First-principles data

Calculations on CdHg5Se3Te3 in P3m1, trigonal with SG4 yield a theoretical bandgap energy of 0.00 eV.

Calculations on GaIn4As3Sb2 in R3m, rhombohedral with TPSS yield a theoretical bandgap energy of 0.00 eV.